At the r2SCAN+rVV10 level, a regular Al-O bond near the interface of amorphous Al2O3 on SnO(001) (0.4 Å into the amorphous Al2O3 from interface 1, total charge 0, reaction: Al-O + H2 → Al-H + H-O) (remark: one path at one site in one model; an end point may not be fully relaxed; may include a change elsewhere in the stack; the products have a lower arrangement; not checked against measurements) shows a final-state energy, E_FS, with the bare neutral site and H2 in the gas phase as the energy zero of 0.92 eV.
According to r2SCAN+rVV10, an O vacancy near the interface of amorphous La2O3 on amorphous SiO2 (2.4 Å into the amorphous La2O3 from interface 1, total charge 0, reaction: the O vacancy + H2 → 2 H on its cations) (remark: one path at one site in one model; a lower spin state wasn't relaxed; not checked against measurements) has a final-state energy, E_FS, with the bare neutral site and H2 in the gas phase as the energy zero of -1.55 eV.
According to HISS, an O vacancy near the interface of amorphous HfO2 on monolayer WSe2 (6.3 Å into the amorphous HfO2 from interface 1, total charge 0, reaction: among the atoms of the O vacancy + H2, a step that breaks Hf-O, Hf-O, Hf-O and Hf-H and forms Hf-H and Hf-O) (remark: one path at one site in one model; not checked against measurements) has a final-state energy, E_FS, with the bare neutral site and H2 in the gas phase as the energy zero of -1.29 eV.